Simulation summary

Zn4Y3Mg in R-3m, no. 166, Y_Mg^{0} defect, 32-atom supercell; BEEF-vdW; density of states within about 0.4 eV of the Fermi energy 0.723 states/eV per atom
AlPtCa in Pbcm, no. 57, Pt_Ca^{0} defect, 24-atom supercell; HSE06 hybrid DFT; density of states within about 0.4 eV of the Fermi energy 0.354 states/eV per atom